Computed values

| Formula | Functional | Binding energy per unit area [meV/Å^2] | Interlayer distance d [Å] | Interfacial dipole shift [eV] |
|---|---|---|---|---|
| 1L-AlOCl/1L-PtO₂ | r2SCAN+rVV10 | 13.2 | 2.95 | -0.0692 |
| 1L-HfSeS/1L-MoₓW₁₋ₓTe₂ (x = 0.75) | r2SCAN+rVV10 | 15.4 | 3.60 | 0.112 |
| 1L-PtSeS/1L-WSe₂ | r2SCAN+rVV10 | 16.4 | 3.41 | 0.178 |
| 1L-MoTe₂/1L-WTeSe | r2SCAN+rVV10 | 17.4 | 3.70 | -0.0574 |
| 1L-MoₓW₁₋ₓSe₂ (x = 0.25)/1L-MoS₂ | r2SCAN+rVV10 | 17.6 | 3.48 | -0.0510 |
| 1L-LaOI/1L-PtSe₂ | r2SCAN+rVV10 | 11.6 | 3.64 | -0.128 |
| 1L-HfS₂/1L-BiTeCl | r2SCAN+rVV10 | 10.7 | 3.30 | 0.0354 |
| 1L-MoₓW₁₋ₓS₂ (x = 0.5)/1L-SnSe₂ | r2SCAN+rVV10 | 15.1 | 3.44 | 0.0197 |
| 1L-Bi₂Te₂Se/1L-HfSSe | r2SCAN+rVV10 | 13.8 | 3.52 | -0.0845 |
| 1L-Bi₂Te₃/1L-PtSeS | r2SCAN+rVV10 | 14.7 | 3.39 | -0.215 |
| 1L-MgAl₂S₄/1L-HfS₃ | r2SCAN+rVV10 | 14.4 | 3.44 | -0.00765 |
| 1L-BiI₃/1L-MoSe₂ | r2SCAN+rVV10 | 12.1 | 3.66 | -0.0453 |